Computed values

Compound; Space group; Case; Theory; Remark; Result; experiment
N6Ti5Zr; P4/mmm, no. 123; -; r2SCAN meta-GGA; -; density of states within about 0.4 eV of the Fermi energy 0.402 states/eV per atom; -
MoSbSi; I4mm, no. 107; -; DFT (PBEsol); without LO-TO splitting; highest Γ-point phonon frequency 309 cm⁻¹; -
BaSr2Cd2O5; C2/m; -; r2SCAN+D3(BJ)-ATM; -; calculated E_g (direct) 2.374 eV; -
Ag2Ni3In; R-3m; on the lattice of Mg2Ni3In; mBEEF; -; density of states within about 0.2 eV of the Fermi energy 0.740 states/eV per atom; -
AlInN2; R-3m, no. 166; -; HSE06 hybrid DFT; -; calculated E_g (direct) 3.575 eV; Al0.5In0.5N (alloy, wurtzite, P63mc): optical gap = 2.56 eV (film, sputtered on sapphire, degenerate n-type 10^20-10^21 cm-3, Burstein-Moss shifted)
V2Ta3; R-3m; on the lattice of V2Mo3; r2SCAN meta-GGA; -; "mean nearest-neighbour (NN) spacing 2.615 angstrom; average distance from the Ta site to its 8 nearest neighbors 2.693 angstrom"; -
Ca4Cl5P; C2/m, no. 12; -; DFT-LDA; -; E_form -2.3 eV atom⁻¹; -
Ga3Mo3Nb3ScTi2; Cmm2, no. 35; -; HSE06 hybrid DFT; -; volume 16 Å³/atom; -
GaNi3; Pm-3m, no. 221; -; r2SCAN meta-GGA; -; "mass per unit volume 9.208 g/cm^3; mean nearest-neighbour (NN) spacing 2.503 angstrom; length of lattice vector a 3.539 angstrom; average distance from the Ga site to its 12 nearest neighbors 2.503 angstrom"; a = 3.576 Å (Cu3Au type)
AgCl7Cs2; I4/mmm, no. 139; +1.6% uniaxial strain along [001]; DD-RSH-CAM; -; calculated E_gap 2.6 eV; -
BrCl5Cs2Ru; I4mm, no. 107; -; MACE-MPA-0 (machine-learned potential); -; "G_VRH 4.25 GPa; VRH-averaged elastic modulus E 10.87 GPa; Γ-point frequency of the computational cell's topmost phonon branch 285.3 cm⁻¹; mixing energy relative to Cs2RuBr6 and Cs2RuCl6 in the Fm-3m structure 1.913 meV atom⁻¹; Hill-averaged Poisson ratio 0.281; polycrystalline P-wave velocity 2.039 km s⁻¹"; -
Ga6SSe5; P3m1, no. 156; +2.4% uniaxial strain along [1-100], other dimensions held; M11; -; calculated E_g (direct) 5.925 eV; -